Simulation summary

ωB97M-V/SMD//B3LYP-D4 with no outer waters run on aqueous species Fe(C₅HF₆O₂)(H₂O)₄²⁺, octahedral, sextet, ligand bound by 2 carbonyl O; ligand, in any protonation state: hexafluoroacetylacetonate finished: lowest Wiberg bond order from Fe to the ligand's carbonyl O = 0.31, highest Wiberg bond order from Fe to the ligand's carbonyl O = 0.34, smallest Fe–O(water) Wiberg bond index (WBI) = 0.24, WBI_max(Fe–OH₂) = 0.25